DFT results

| Compound | Space group | Theory | Np spin moment magnitude (with SOC) [μB] | net spin magnetic moment including spin–orbit interaction [μB per formula unit] |
|---|---|---|---|---|
| KNpH2F8 | P-1 | r2SCAN+rVV10 | 1.64 | 1.90 |